PBE+U gives rhombohedral V6Pb2SrO18 [R3m] a volume of 13.9 A^3/atom.
DFT (PBE) gives rhombohedral Ga3In2Sb5 [R3m] (+1% isotropic strain within the (0001) plane) a volume of 33.1 A^3/atom.
PET-MAD-S 1.6 (machine-learned potential) predicts that orthorhombic HfZrSr2O6 [Amm2] has a volume of 14.1 A^3/atom.
PET-OMAD-S+D3(BJ) (machine-learned potential) predicts that hexagonal Al2SeS [P-6m2] has a volume of 21.9 A^3/atom.